Ga2InPAs2 (space group P3m1), +1.5% biaxial strain in the (0001) plane / PBEsol / elastic strain energy: 4.514 meV per atom / mean in-plane stress (negative in compression): 2.075 GPa